Calculated properties

Compound; Space group; Case; Theory; Remark; Result
alpha-quartz silica; -; Pt substituting for Si, charge 0, spin 1, about C2 symmetry, nucleus: O with 1 Si at 1.62 Å and 1 Pt at 1.87 Å, 1.87 Å from the atom with the most spin, mean of 2 alike; DD-PBE0 on HSE06 geometries; -; "¹⁷O A_iso -15.2 MHz; b(¹⁷O) in A∥ = a + 2b -18.1 MHz; ¹⁷O nuclear quadrupole coupling e²Qq/h -6.32 MHz; local spin population from Voronoi analysis 0.214 electrons"
monoclinic HfO2; P21/c; As on O's site, charge +2, spin 1/2, on the O site with 3 Hf at a mean 2.08 Å, about C1 symmetry, nucleus: O with 4 Hf at 2.05 to 2.29 Å, 2.54 Å from the atom with the most spin; hybrid DFT (HSE06); this charge is never the stable one; "¹⁷O A_iso -15.2 MHz; b(¹⁷O) in A∥ = a + 2b -4.11 MHz; ¹⁷O nuclear quadrupole coupling e²Qq/h -1.44 MHz; electric field gradient asymmetry parameter 0.60; local spin population from Voronoi analysis 0.029 electrons; integrated s spin density inside the atomic PAW sphere 0.002 electrons"
alpha-alumina; R-3c; F substituting for O neighboring H in an interstitial position, charge +1, spin 1/2, about C1 symmetry, nucleus: O with 4 Al at 1.84 to 1.99 Å and 1 H at 2.04 Å, 2.04 Å from the atom with the most spin; r2SCAN on HSE06 geometries; "this charge is never the stable one; in a test radical the isotropic part was over 25% off the all-electron value"; "¹⁷O A_iso -44.2 MHz; b(¹⁷O) in A∥ = a + 2b -9.81 MHz"